Computed values

oxygen vacancy near the a-HfO2/a-InGa3Zn2O8 interface, 3.0 Å into the amorphous HfO2 from interface 2, at a site bonded to 3 Hf
functional: HISS
remark: one site in one model; one charge is only metastable; the same calculation in HSE06 missed its lab check
transition level above valence band of amorphous InGa3Zn2O8 (+1/0): 4.43 eV